Pt was studied in PW91, where its calculated band gap equals 0.00 eV. Measurements on it find a band gap of 0 eV (a metal, no gap).